LDA run on (1 0 0) Zr₂Zn surface (I4/mmm), 4.9 Å thick layer finished: electron work function = 3.74 eV